According to PBEsol, Zr3CN2 [P-3m1] has a D(E) averaged from about 0.2 eV below to about 0.2 eV above E_F of 0.298 states/eV per atom.
At the r2SCAN+rVV10 level, 1T-PtSe2 [P-3m1] (at 2 GPa) shows a D(E) averaged from about 0.2 eV below to about 0.2 eV above E_F of 0.181 states/eV per atom and an avg. Fermi velocity v_F of 4.197 10⁵ m/s.
At the PBE+SOC level, rhombohedral Zn2SSe [R-3m, #166] (with the lattice vectors of Sn2SSe) (remark: doubtful) shows a D(E) averaged from about 0.2 eV below to about 0.2 eV above E_F of 0.319 states/eV per atom.
According to PBE, hexagonal TaN [P6_3/mmc, #194] has a D(E) averaged from about 0.2 eV below to about 0.2 eV above E_F of 0.261 states/eV per atom.
At the PBEsol level, orthorhombic CoAgCu [Imm2, #44] (under 3 GPa) shows a D(E) averaged from about 0.2 eV below to about 0.2 eV above E_F of 1.358 states/eV per atom, an avg. Fermi velocity v_F of 2.273 10⁵ m/s, a spin polarization near E_F of -76.00 % and a maximum site-projected spin moment of 1.553 μ_B.
At the PBE+D4 level, rock-salt BiSe (under 2 GPa) shows a D(E) averaged from about 0.2 eV below to about 0.2 eV above E_F of 0.709 states/eV per atom and an avg. Fermi velocity v_F of 10.15 10⁵ m/s.
According to r²SCAN, hexagonal Ti3P2S3 [P-62m, #189] has a D(E) averaged from about 0.2 eV below to about 0.2 eV above E_F of 0.204 states/eV per atom.
According to TPSS, TaIrSi2 [Pmc21] has a D(E) averaged from about 0.2 eV below to about 0.2 eV above E_F of 0.323 states/eV per atom.
At the PBE level, trigonal NbMo2CN2 [P3m1, #156] (+3% [0001]/[11-20] shear strain) shows a D(E) averaged from about 0.2 eV below to about 0.2 eV above E_F of 0.327 states/eV per atom, an elastic strain energy of 5.110 meV per atom and a shearing stress of 5.239 GPa.
According to PBE, Li2CdSrH6 [P4/mmm] has a D(E) averaged from about 0.2 eV below to about 0.2 eV above E_F of 0.094 states/eV per atom.
According to r²SCAN, ZrTl [P4/nmm] has a D(E) averaged from about 0.2 eV below to about 0.2 eV above E_F of 1.036 states/eV per atom and an avg. Fermi velocity v_F of 3.418 10⁵ m/s.
According to rSCAN, tetragonal BaHfSb2 [I4/mmm, #139] has a D(E) averaged from about 0.2 eV below to about 0.2 eV above E_F of 0.750 states/eV per atom.